DFT results

At the HSE06 on r2SCAN geometries level, an O atom (bonded to 1 In, 1 Ga and 2 Zn; 3.43 Å from the defect) at interstitial H (charge -1; as a hydroxyl; nearest metals Zn at 2.5 Å, Zn at 2.6 Å, In at 2.8 Å, Ga at 2.9 Å and Zn at 3.1 Å) in amorphous InGaZnO<sub>4</sub> with a low mass density of 5.24 g cm⁻³ (remark: such values missed their lab check; a learned potential made the glass; the structure isn't a minimum in HSE06; metals trap two of the electrons, and in HSE06 such forms are almost never as stable as charge +1) shows a ¹⁷O QCC (C_Q) of 3.88 MHz.
At the r2SCAN+rVV10 level, orthorhombic antipolar HfO<sub>2</sub> (space group No. 61, Pbca) containing strontium on 6.25% of its cation sites and charge-balancing oxygen vacancies on 3.12% of its O sites (clamped to the polar phase's (001) plane at +2% biaxial strain, in its own lowest orientation, one quasi-random Hf30Sr2O62 cell) (remark: not checked against measurements) shows a shortest pseudocubic lattice parameter of 4.965 Å, an intermediate pseudocubic lattice parameter of 5.122 Å and a max(a<sub>pc</sub>, b<sub>pc</sub>, c<sub>pc</sub>) of 5.363 Å.
At the LAK on r2SCAN geometries level, rutile GeO<sub>2</sub> (P42/mnm) containing 2.2×10²¹ cm⁻³ substitutional Zr on Ge sites (6.25% site fraction) (periodic array of neutral dopants, at the undoped r2SCAN lattice, no spin-orbit coupling) (remark: not checked against measurements) shows an impurity scattering potential for electrons (rms matrix element times cell volume) at q = 0.90 Å⁻¹ and 1.89 eV from the conduction band edge of 14 eV Å³.
At the RPBE//r2SCAN+rVV10 level, the reaction SH* → S* + H* (decomposition of an adsorbed fragment; the group's H moves to a surface As atom that is three or more bonds from its site, and its S atom bonds to a surface In atom that is two bonds from its site) at two bonded surface atoms (In-SH and As-H) on otherwise bare InAs(110) (1.57 nm² cell) (remark: not checked against measurements) shows a ΔE<sub>rxn</sub> of 0.94 eV and a reaction energy to the product at the most stable site found of 0.81 eV.
At the DFT-r2SCAN level, a complex of Ti replacing Hf and P replacing Si in hafnon (hafnium silicate) (in its lowest form at each charge) (remark: not checked against measurements) shows a defect relaxation volume for q = 0 of -3.1 Å^3.
At the rev-vdW-DF2 level, the band of the symmetric N-H stretch of NH2 bonded to two Mo (one mode per cell) at the reacting site after the step NH3 → NH2* + H* (NH3 dissociates at a bond to H) on clean Mo(110) (1.1 nm² cell) (remark: not checked against measurements; the product may have lower forms) shows an out-of-plane IR intensity per cell of 0.8 km/mol.
At the DFT-r2SCAN level, Ge3N4 in P63/m (β-Si3N4-type structure, in tension along [2-1-10], other stresses relaxed) shows a strain energy at 15% tensile strain of 191.4 meV/atom, a strain energy at 17.5% tensile strain of 254.4 meV/atom, a strain energy at 18.8% tensile strain of 287.6 meV/atom and a strain energy at 19.4% tensile strain of 304.6 meV/atom.
At the ωB97M-V/C-PCM//B3LYP-D4 level, HF-mediated Sn–O bond scission in the SnO<sub>2</sub> model cluster SnF<sub>3</sub>-OSn(OH)<sub>3</sub> in water (3 further explicit waters, etchant at 1 mol/L, a path on which the metal first binds the new group) (remark: this method missed its lab check; includes the metal's uptake of water; the metal may hold too few waters; forms with a further bridge, which can be much lower, were left out) shows a ΔG<sub>RC</sub> relative to isolated reactants (T = 25 °C) of -150.8 kJ/mol, a first transition-state free energy with respect to infinitely separated reactants (tin–fluorine bond formation and hydrogen transfer, 25 °C) of -114.1 kJ/mol, a Gibbs energy with respect to the infinitely separated reactants of the intermediate with the bond intact and a new group other than water coordinated to the metal at 25 °C of -191.5 kJ/mol, a relative free energy of TS2 at 25 °C (Sn-O cleavage, separated reactants taken as zero) of -117.4 kJ/mol and a relative free energy of the product complex (PC) at 25 °C, with the sum of the isolated reactants set to zero of -152.0 kJ/mol.
According to DD-PBE0 + transition-state theory with r2SCAN prefactors, H_i in a-Ga-Zn-O (Ga:Zn = 2:1) (168-atom sample no. 7) (remark: a learned potential made the glass; the activation energy is too high, to judge by measurements) has a diffusion activation energy of the defect (charge state +1, 100–400 °C) of 0.95 eV and a log10 of the diffusion pre-exponential factor D<sub>0</sub> in cm²/s, charge state +1, 100 to 400 °C of -2.9.
According to harmonic transition-state theory on rev-vdW-DF2, the reaction Cu(CH3C(O)CHC(CH2)O)(P(CH3)3)* → Cu(P(CH3)3)* + CH3C(O)CHC(CH2)O* on Al/Cu-terminated η2-CuAl(001) (axes b < c < a) (remark: this method missed its lab check on barriers; a bond is so stretched that an adsorbate may be little more than its pieces) has a base-10 logarithm of the forward reaction rate constant in s⁻¹ at 200 °C of 10.8, a base-10 logarithm of the forward reaction rate constant in s⁻¹ at 300 °C of 11.1 and a base-10 logarithm of the forward reaction rate constant in s⁻¹ at 400 °C of 11.3.
According to r2SCAN+rVV10//rev-vdW-DF2, the dissociation of Ni(CH<sub>3</sub>N(CH<sub>2</sub>)CH<sub>2</sub>CH<sub>2</sub>N(CH<sub>3</sub>)CH<sub>3</sub>)Cl<sub>2</sub>* into NiCl<sub>2</sub>* and CH<sub>3</sub>N(CH<sub>2</sub>)CH<sub>2</sub>CH<sub>2</sub>N(CH<sub>3</sub>)CH<sub>3</sub>* on Al/Ni-terminated NiAl(110) (remark: this method puts whole depositions too far uphill) has a ΔE<sub>rxn</sub> (species adsorbed separately) of 0.10 eV.
According to PBEsol ΔSCF on r2SCAN+rVV10 geometries, a surface O atom (bonded to 3 Zr, and to Zr of the adsorbate; 0.4 Å below the adsorbate-free surface's top heavy atom) beside intact adsorbed Zr(NEtMe)4 on bare monoclinic ZrO2(-111) (coverage 0.75 per nm²) (remark: its lab check passed, but had no case like this) has a binding energy E<sub>b</sub> of the oxygen 1s level with respect to the vacuum level of the surface without adsorbates (calibrated to one measured line) of 535.08 eV and an O 1s chemical shift referenced to the substrate's own O 1s line of -0.26 eV.
At the HISS level, a regular Si atom (as a self-trapping site) near the interface of HfO2/SiO2 on Si(110) (1.6 Å into the amorphous SiO2 from interface 3, the second interface of SiO2 with HfO2, at a site bonded to 4 O, Fermi level at the VBM of Si) (remark: one site in one model; not checked against measurements) shows a charge-state 0 formation energy measured from the as-built neutral site of 0.00 eV.
According to HSE06 (partly with r2SCAN force constants) + T-matrix and Boltzmann transport, the H interstitial in zinc selenide (ZnSe) (charge +1, no free-carrier scattering, 1e20 defects/cm³) (remark: the same calculation in r2SCAN missed its lab check on dopants that give free carriers; the defect's scattering is probably a little low; rough, as an atom is too loosely held to be harmonic) has a κ<sub>L</sub> reduction at 300 K of 44 % and an excess thermal resistivity at 300 K of 44 m K/kW.
According to PBEsol on HSE06 geometries, a complex of O replacing N and Li replacing Ga in gallium nitride (GaN) (charge +1, spin 1, about C1 symmetry) has a net unpaired spin on all gallium atoms combined of 0.01 electrons, a net unpaired spin on all lithium atoms combined of 0.04 electrons, a net unpaired spin on all nitrogen atoms combined of 1.95 electrons and a net unpaired spin on all oxygen atoms combined of 0.01 electrons.
At the r2SCAN+rVV10 level, brookite TiO<sub>2</sub>(111) (Pbca, free-standing slab, 4 cation layers) (indexed on a 9.2 × 5.4 × 5.1 Å cell, with 7 H2O taken up on each face per 74 Å² cell) (remark: not checked against measurements; some molecules are loosely bound and turn easily; sensitive to the arrangement of H; the k-mesh can miss a band edge) shows an ionisation potential averaged over the two faces of 7.01 eV, an electron affinity χ (two-surface average) of 4.14 eV and a calculated bandgap energy (counting any surface states) of 2.87 eV.
At the LAK on r2SCAN geometries level, an O atom (bonded to 3 In; 3.08 Å from the defect) at an O vacancy holding one H (charge +1; as H on metal; the missing O was bonded to 1 In and 2 Ga; nearest metals Ga at 1.7 Å, In at 2.2 Å, Ga at 2.4 Å, In at 3.2 Å and Ga at 3.6 Å) in amorphous In-Ga oxide (In:Ga = 1:2) (remark: such values missed their lab check; a learned potential made the glass) shows a ¹⁷O QCC (C_Q) of 3.67 MHz.
At the rev-vdW-DF2 level, an ordered monolayer of the amine C12H27N (R-NH2 → RNH2*, R = dodecyl) on bare MgO(100) (3.25 molecules per nm², 2 per cell) shows a number of tail bonds in the gauche conformation of 0 per cell, a mean number of surface anchoring bonds of 1 per molecule and an average N–Mg bond length (molecule–surface) of 2.27 Å.
According to HSE06 ΔSCF on r2SCAN+rVV10 geometries, an N atom (bonded to 2 C and Hf) of intact adsorbed Hf(NMe2)4 on bare hexagonal La<sub>2</sub>O<sub>3</sub>(0001) surface (coverage 0.83 per nm²) (remark: not checked against measurements; a little less sure, as it converged slowly) has a core-level shift (CLS) of N 1s referenced to the N atom with 2 C and one Hf as nearest neighbors in an isolated Hf(NMe2)4 molecule of -1.18 eV.
According to DFT-r2SCAN, silica (SiO<sub>2</sub>) in P4<sub>1</sub>2<sub>1</sub>2, No. 92 (α-cristobalite structure, in tension along [100], other stresses relaxed) has a volume strain ε<sub>V</sub> in tension at ε = 8.8% of 9.5 %, a volume strain ε<sub>V</sub> in tension at ε = 9.1% of 9.6 %, a volume strain ε<sub>V</sub> in tension at ε = 9.4% of 9.7 %, a volume strain ε<sub>V</sub> in tension at ε = 10% of 10.0 %, a volume strain ε<sub>V</sub> in tension at ε = 12.5% of 10.6 % and a volume strain ε<sub>V</sub> in tension at ε = 15% of 11.1 %.
According to HSE06 on r2SCAN geometries, an O atom (bonded to 4 In at 2.09 to 2.56 Å) in amorphous indium gallium oxide with an atomic In:Ga ratio of 3:1 (defect-free, quenched sample 6) (remark: such values missed their lab check; a learned potential made the glass; the sign means little, as η is near 1) has a ¹⁷O QCC (C_Q) of -2.60 MHz.
According to BEEF-vdW on rev-vdW-DF2 geometries, an ordered monolayer of the carboxylic acid C19H38O2 (R-COOH → RCOO* + ½ H2, R = octadecyl) on bare θ-TaN(0001), ending in Ta (4.48 molecules per nm², 1 per cell) (remark: not checked against measurements) has a substrate work function before coating of 5.26 eV.
At the DFT-r2SCAN level, Hf_Zn-doped Zn<sub>2</sub>SnO<sub>4</sub> (P<sub>4122</sub>) at 12.5% site fraction, 3.1×10²¹ Hf/cm³ (periodic array of neutral dopants, site beside 6 O, at the undoped r2SCAN lattice, site symmetry 1, no spin-orbit coupling) (remark: not checked against measurements; another form is close in energy, and other methods may prefer it; the conduction band edge is ill-defined) shows an E(lowest split CBM level, doped) − E<sub>CBM</sub>(undoped) of -0.662 eV, a fraction of conduction-band-edge spectral weight in the lowest of the split levels of 71 %, a ΔE of the second-lowest split CBM level (doped minus undoped) of 1.227 eV and a CB-edge spectral weight in the 2nd-lowest split level of 23 %.
At the HSE06 ΔSCF on r2SCAN geometries level, a complex of vanadium replacing Si and antisite C on the Si sublattice in 4H-silicon carbide (4H polytype, charge +1, on the Si site with 4 C at 1.88 to 1.89 Å and the Si site with 4 C at 1.89 to 1.90 Å, atom: V with 4 C at 1.91 to 1.97 Å, part of the defect) (remark: such values missed their lab check, which had only other elements) shows a V 2p CLS vs. substitutional vanadium (V) on the Si site in charge state +1 of -0.08 eV.